r2SCAN+rVV10 gives the ligand transfer F* + Al(CH3)2(OCH3) → OCH3* + AlF(CH3)2, which hands OCH3 to a top La atom (originally bonded to 9 F) on LaF3 (0001) (cell area 1.33 nm²) (remark: other bonds change too) a bond distance of the new O–La bond in the final state of 2.49 Å.